Computed values

Compound  Space group  System  Theory  Calculated smallest direct gap [eV]  lab value
rhombohedral lanthanum aluminium oxide  -  at p = 3 GPa  DFT (PBE)  4.045  LaAlO3 (perovskite, R-3c) at ambient pressure: band gap = 5.6 eV
CsNaI2  P-3m1  -  GW (G0W0 from PBE)  5.377  -